Computed values

single I_Rh defect on a site 0.7 Å under the stepped (211) surface of Rh, I moves off-site on relaxation | rev-vdW-DF2 (remark: metastable, as the impurity lies lower away from the site) | I z-coordinate relative to the top atoms of the clean slab (positive towards vacuum): 1.23 Å | deviation of the iodine atom from the regular lattice position: 1.98 Å | shortest I–Rh distance: 2.61 Å | QTAIM charge of I: -0.06 e | max. host atom displacement: 0.05 Å
the gas-phase dissociative ionization e⁻ + i-C3F7I → CF3CFICF2 + F⁺ + 2 e⁻, parent molecule: heptafluoro-2-iodopropane | B2GP-PLYP-D3(BJ)//ωB97X-D3(BJ) (remark: this method's mean absolute error is over its lab check's limit) | thermochemical threshold at 0 K: 22.41 eV
an O vacancy with added H near the interface of amorphous Al2O3 on amorphous In3GaZn2O8, 2.6 Å into the amorphous In3GaZn2O8 from interface 1 | HISS (remark: one site in one model; shallow levels aren't counted; the passivant doesn't stay bonded at the defect; includes a wider rearrangement of the stack; its depth differs with its charge) | stable charge state at the a-In3GaZn2O8 VBM: 3 e | equilibrium charge state at E_F = E_C in a-In3GaZn2O8: 1 e
diamond cubic Si (Fd-3m), B on Si's site next to Pt on Si's site, charge 0, Cs but nearly C3v symmetry, atom: the defect's B, with 3 Si and 1 Pt as neighbours | r²SCAN | Einstein frequency along the stiffest axis (all other atoms fixed): 555 1/cm | ν̃_E (intermediate-stiffness axis, all other atoms fixed): 506 1/cm | Einstein-oscillator wavenumber ν̃_E for one atom vibrating along its axis of smallest force constant in an otherwise rigid lattice: 478 1/cm